Simulation summary

HfTi$_3$N$_4$ (No. 221) by PET-OMAD-S (machine-learned potential) -> HfN–TiN mixing energy (Fm$\bar{3}$m endmembers as reference) 27.66 meV atom⁻¹